Computed values

r²SCAN run on MnPdNi4 (F-43m) finished: net spin moment = 1.11 μB/atom